crystal, system, functional, remark, A_iso(⁶⁹Ga) [MHz], "b(⁶⁹Ga) (axial hf term, A∥ = a + 2b) [MHz]"
wurtzite gallium nitride, "Ni(Ga) defect, charge 0, spin 3/2, about C3v symmetry, nucleus: Ga with 4 N at 1.95 Å, 5.51 Å from the atom with the most spin, mean of 3 alike", PBEsol on HSE06 geometries, the isotropic part lacks core polarization, -1.34, 0.12